DFT results

Formula & Space group & Case & Functional & Formation energy [eV/atom] & measured \\
\hline
rhombohedral Y$_4$N$_3$F$_3$ & R32 & no spin & r2SCAN meta-GGA & -2.75 & - \\
tetragonal Ta$_8$Ni$_{23}$ & P-4m2 & no spin & r2SCAN meta-GGA & -0.28 & - \\
triclinic Hg$_2$NbVO$_6$ & P1 & - & optB88-vdW & -1.99 & - \\
monoclinic Ca$_3$Sc$_8$In$_3$S$_{16}$ & C2/m & - & r2SCAN+rVV10 & -1.96 & - \\
triclinic AuHf$_7$O$_{16}$ & P1 & - & r2SCAN meta-GGA & -3.25 & - \\
hexagonal Li$_2$CaOS & P6$_3$/mmc & - & r2SCAN+rVV10 & -2.18 & - \\
Mo3N & Amm2 & - & r2SCAN meta-GGA & -0.19 & - \\
hexagonal Ba$_3$BiBO$_3$ & P6$_3$/mmc & - & HSE06 hybrid DFT & -2.38 & - \\
GeF2 & P212121 & - & r2SCAN+D4 & -2.20 & formation enthalpy -157.35 kcal/mol (298 K) \\
rhombohedral Cu$_3$HfTa$_3$O$_{12}$ & R3c & - & r2SCAN meta-GGA & -2.42 & - \\
La2O(CO3)2 & P42/m & - & r2SCAN+rVV10 & -2.57 & - \\
NaSn2F9 & P-3c1 & - & r2SCAN meta-GGA & -2.75 & - \\
orthorhombic CrTiO$_4$ & Cmmm & - & r2SCAN meta-GGA & -2.70 & - \\
Rb2Ni9In11 & R-3m & - & r2SCAN+rVV10 & -0.21 & - \\
TaGeSi & P3212 & - & r2SCAN meta-GGA & -0.30 & - \\
BeHfTe & P-3m1 & - & r2SCAN+rVV10 & -0.47 & - \\
SrCa2SnTe4 & P4/mmm & - & r2SCAN+rVV10 & -1.52 & - \\
monoclinic ScSb$_5$O$_{14}$ & P2$_1$ & - & r2SCAN meta-GGA & -1.75 & - \\
tetragonal Sr$_2$Ho$_3$Ir$_4$Si$_{10}$ & P4/mbm & - & r2SCAN meta-GGA & -0.83 & - \\
trigonal EuTiW$_{17}$S$_{35}$ & P3m1 & - & r2SCAN+rVV10 & -0.94 & - \\
tetragonal NaMn$_7$Ir$_6$As & P4/nmm & - & r2SCAN meta-GGA & -0.45 & - \\
orthorhombic MgSnP$_2$ & Pna2$_1$ & - & r2SCAN meta-GGA & -0.41 & - \\
orthorhombic YSnGe & Cmcm & - & r2SCAN meta-GGA & -0.68 & - \\
triclinic SrHPO$_4$ (dibasic strontium phosphate) & P-1 & - & HSE06 hybrid DFT & -2.47 & SrHPO4 (phase not stated): formation enthalpy -1821.7 kJ/mol (298 K) \\